Computed values

With LAK, we obtain for Ta2Al3Co3 [C222] (remark: doubtful: it includes the strain energy of another functional's geometry) a ΔH_mix relative to TaAl3 (I4/mmm) and TaCo3 (I4/mmm) of 62.30 meV/atom.